{"formula": "Be1 Ca2 P2", "sg": "Ibam, no. 72", "xc": "r²SCAN+rVV10", "shear modulus G [GPa]": 44, "Young's modulus [GPa]": 108}